At the rev-vdW-DF2 level, the band of the Ge-Si stretch of SiH3 bonded to Ge (mixed with the motion of the slab's own bonds; one mode per cell) at the reacting site after the step Si2H6(g) → SiH3* + SiH3* (at neighbouring atoms of two dimers in one row (bare Si and bare Ge)) on Si(001)-2×1 with adsorbed H on all spectator sites (2.4 nm² supercell) (remark: not checked against measurements; the product may have lower forms; less sure, as it couples to atoms that were held) shows an infrared band strength per cell for out-of-plane polarisation of 0.0 km/mol.